First-principles data

At the HSEsol level, the (10-10) surface of Pb6Se5Te [P-3m1] (11.3 Å film) shows a theoretical band-gap energy of 1.17 eV.
At the TASK level, BaWN3 [C2/m] shows a theoretical band-gap energy of 1.74 eV.